Calculated properties

## MnInCrS4 [Imma]
r²SCAN results
atomic volume: 20 Å³/atom

## Gd<sub>2</sub>Re<sub>2</sub>Si<sub>2</sub>B [C2/m, no. 12]
r²SCAN results
local magnetic moment on Gd: 7.02 Bohr magnetons
local magnetic moment on Re: -0.04 Bohr magnetons

## Ca<sub>3</sub>Au<sub>2</sub>Bi [P-3m1, no. 164]
r²SCAN results
Au 5d PDOS per atom integrated over occupied states: 9.9
Au 5d-band center vs. E<sub>F</sub> (occupied states): -4.64 eV
Bi 6s PDOS per atom integrated over occupied states: 1.8
Bi 6s-band center vs. E<sub>F</sub> (occupied states): -11.08 eV
Bi 6p PDOS per atom integrated over occupied states: 4.8
Bi 6p-band center vs. E<sub>F</sub> (occupied states): -2.36 eV

## YPtAu<sub>2</sub> [Cmcm, no. 63]
r²SCAN results
real part of the dielectric function at 633 nm: 0.42
ε″(633 nm): 18